We ran DFT-r2SCAN on Li4RhHfO6 (C2) and found that its mean Bader basin volume (Li) is 3.0 Å³, its mean Bader basin volume (Rh) is 10.8 Å³, its mean Bader basin volume (Hf) is 9.7 Å³ and its mean Bader basin volume (O) is 13.5 Å³.
When MgHg2Br6 (C2/m) is calculated with r²SCAN+rVV10, the mean Bader basin volume (Mg) is 6.1 Å³, the mean Bader basin volume (Hg) is 22.3 Å³ and the mean Bader basin volume (Br) is 36.4 Å³.
We ran r²SCAN+U on Ca2CoF7 (Pnma) and found that its mean Bader basin volume (Ca) is 11.8 Å³, its mean Bader basin volume (Co) is 7.1 Å³ and its mean Bader basin volume (F) is 14.8 Å³.
When La2ZnSnO6 (R-3) is calculated with DFT-r2SCAN, the mean Bader basin volume (La) is 18.2 Å³, the mean Bader basin volume (Zn) is 8.4 Å³, the mean Bader basin volume (Sn) is 9.4 Å³ and the mean Bader basin volume (O) is 12.7 Å³.